First-principles data

formula  symmetry  system  functional  remark  result
polar Pca2₁ phase of Hf₀.₅Zr₀.₅O₂ with 3.12 cat.% Ca and compensating vacancies on 1.56% of O sites  -  (111) film at -2% biaxial strain, one quasi-random Zr16Hf15CaO63 cell  LDA  not checked against measurements  a 5.153 angstrom; b-axis lattice constant 4.973 angstrom; unit-cell dimension along the c axis 5.005 angstrom
layered hexagonal (held flat) GaN with Lu on 16.7% of the cation sites  -  clamped to the wurtzite phase's (0001) plane at -3% biaxial strain, one quasi-random Ga40Lu8N48 cell  r2SCAN  not checked against measurements  a 3.174 angstrom; unit-cell dimension along the c axis 5.915 angstrom
NaCl-type Zn₀.₆₇Mg₀.₃₃O with Ti on 2.08% of cation sites, compensated by 2.08% cation-site vacancies  -  stress-free, one quasi-random Zn30Mg16TiO48 cell  PBEsol  not checked against measurements  a 4.247 angstrom
perovskite SrTiO₃ with 1 Sr replaced by Ba in a supercell of 4 formula units  -  (001) film at -1% biaxial strain, space group P4mm, pseudocubic axes a ≤ b  PBEsol  not checked against measurements; for one orientation of the dopants; its symmetry isn't settled  lattice constant a 3.879 angstrom; b-axis length 3.879 angstrom; length of lattice vector c 3.965 angstrom; cell volume divided by the number of formula units 59.66 Å³; mean angle subtended at a shared anion by adjacent octahedral cations 175.2 degrees
Ba-substituted Ruddlesden-Popper Sr₂TiO₄ (1 Ba on Sr sites per 4 f.u.)  -  stress-free, space group P4mm, the ideal Ruddlesden-Popper cell's axes a ≤ b  r²SCAN+rVV10  not checked against measurements  lattice constant a 3.892 angstrom; b-axis length 3.892 angstrom; length of lattice vector c 12.655 angstrom; cell volume divided by the number of formula units 95.84 Å³; mean angle subtended at a shared anion by adjacent octahedral cations 179.2 degrees
Pca2₁ HfO₂ with Al on 6.25% and Ta on 6.25% of the cation sites  -  stress-free, one quasi-random Hf28Al2Ta2O64 cell  r2SCAN  not checked against measurements  a 5.256 angstrom; b-axis lattice constant 4.991 angstrom; unit-cell dimension along the c axis 5.036 angstrom
GaN:Mg,Nb (4.17 and 2.08 cat%, respectively), layered hexagonal structure with the layers fixed flat  -  stress-free, one quasi-random Ga45Mg2NbN48 cell  r²SCAN+rVV10  not checked against measurements  a 3.316 angstrom; unit-cell dimension along the c axis 4.689 angstrom
polar orthorhombic HfO₂ with Ti substituting for 6.25% of the cations  -  (111) film at +3% biaxial strain, one quasi-random Hf30Ti2O64 cell  LDA  not checked against measurements  a 5.250 angstrom; b-axis lattice constant 5.019 angstrom; unit-cell dimension along the c axis 5.024 angstrom
ZrRhGe  Pnma, orthorhombic  axes b < a < c  r2SCAN  -  lattice constant a 6.627 angstrom; cell length b 3.999 angstrom; length of lattice vector c 7.568 angstrom
Ruddlesden–Popper (RP) compound Ba₂TiO₄  -  stress-free, space group Cmcm, the ideal Ruddlesden-Popper cell's axes a ≤ b  r²SCAN+rVV10  functionals give different space groups  lattice constant a 4.000 angstrom; b-axis length 4.000 angstrom; length of lattice vector c 13.275 angstrom; cell volume divided by the number of formula units 106.21 Å³
B1 MgO with 8 substitutional Be on the Mg sublattice per 16-formula-unit supercell  -  lowest arrangement found, stress-free, space group P1, pseudocubic axes a ≤ b ≤ c  PBEsol  not checked against measurements; the rock-salt cell is probably only metastable; the rock-salt cell is far from its ideal form  lattice constant a 3.950 angstrom; b-axis length 4.309 angstrom; length of lattice vector c 4.349 angstrom; cell volume divided by the number of formula units 18.49 Å³; greatest deviation of any interaxial angle from 90° 1.5 degrees
polar orthorhombic HfO₂ with Ce substituting for 3.12% of the cations  -  stress-free, one quasi-random Hf31CeO64 cell  LDA  -  a 5.191 angstrom; b-axis lattice constant 4.992 angstrom; unit-cell dimension along the c axis 5.012 angstrom
wurtzite GaN co-doped with Ca (16.7% of cation sites) and Nb (8.33% of cation sites)  -  stress-free, one quasi-random Ga36Ca8Nb4N48 cell  r²SCAN+rVV10  not checked against measurements  a 3.302 angstrom; unit-cell dimension along the c axis 5.275 angstrom
HfO₂ in the polar orthorhombic Pca2_1 structure with La replacing 3.12% and Sc replacing 3.12% of the cations, charge-balanced by vacancies on 1.56% of the O sites  -  stress-free, one quasi-random Hf30LaScO63 cell  HSE06  not checked against measurements  a 5.255 angstrom; b-axis lattice constant 5.042 angstrom; unit-cell dimension along the c axis 5.085 angstrom
Ruddlesden–Popper (RP) compound Sr₅Ti₄O₁₃  -  (001) film at -2% biaxial strain, space group Ccce, the ideal Ruddlesden-Popper cell's axes a ≤ b  LDA  not checked against measurements  lattice constant a 3.771 angstrom; b-axis length 3.771 angstrom; length of lattice vector c 36.113 angstrom; cell volume divided by the number of formula units 256.76 Å³; mean angle subtended at a shared anion by adjacent octahedral cations 169.5 degrees
wurtzite GaN with Mg on 25% of the cation sites and Nb on 12.5% of the cation sites  -  stress-free, one quasi-random Ga30Mg12Nb6N48 cell  HSE06  not checked against measurements  a 3.266 angstrom; unit-cell dimension along the c axis 5.221 angstrom
layered hexagonal (held flat) AlN with Mg on 2.08% of the cation sites and O on 2.08% of the anion sites  -  stress-free, one quasi-random Al47MgN47O cell  r2SCAN  not checked against measurements  a 3.296 angstrom; unit-cell dimension along the c axis 4.146 angstrom
Zn-Hf codoped zincblende GaN with 8.33% and 8.33% of the cations replaced, respectively  -  stress-free, one quasi-random Ga40Zn4Hf4N48 cell  LDA  not checked against measurements  a 4.498 angstrom
scandium-doped wurtzite AlN, 16.7% of cation sites, column-ordered along the c direction  -  stress-free, Al40Sc8N48 cell  LDA  -  a 3.163 angstrom; unit-cell dimension along the c axis 4.948 angstrom
polar Pca2₁ phase of HfO₂ with 6.25 cat.% Ca and compensating vacancies on 3.12% of O sites  -  stress-free, one quasi-random Hf30Ca2O62 cell  r2SCAN  not checked against measurements  a 5.257 angstrom; b-axis lattice constant 5.034 angstrom; unit-cell dimension along the c axis 5.100 angstrom
antiperovskite La₃AlC  -  -  r2SCAN  -  lattice constant a 5.220 angstrom
polar orthorhombic (Pca21) Hf0.5Zr0.5O2 with Ga on 6.25% of the cation sites and F on 3.12% of the anion sites  -  stress-free, one quasi-random Hf15Zr15Ga2O62F2 cell  HSE06  not checked against measurements  a 5.276 angstrom; b-axis lattice constant 5.035 angstrom; unit-cell dimension along the c axis 5.064 angstrom
wurtzite Al0.67Sc0.33N with Ca on 2.08% of the cation sites and Hf on 2.08% of the cation sites  -  stress-free, one quasi-random Al30Sc16HfCaN48 cell  r²SCAN+rVV10  not checked against measurements  a 3.289 angstrom; unit-cell dimension along the c axis 5.000 angstrom
wurtzite-structure Al₀.₇₅Sc₀.₂₅N with 4.17% of its cation sites occupied by Y  -  stress-free, one quasi-random Al34Sc12Y2N48 cell  HSE06  not checked against measurements  a 3.251 angstrom; unit-cell dimension along the c axis 5.021 angstrom